First-principles data

According to HSE, Nb_In in InGaS3 (P61) (1 in 6) has an a-axis length of 6.811 angstrom, a c-axis length of 18.16 angstrom, a mean distance between the dopant and its 5 nearest neighbours of 2.497 angstrom and a ΔV_atom/V_atom of 0.294 %.
At the r²SCAN level, Zr3Pd4Ge2Si2 (C2/m) shows an electronic DOS in a window of about ±0.4 eV centered on the Fermi energy of 0.334 states/eV per atom.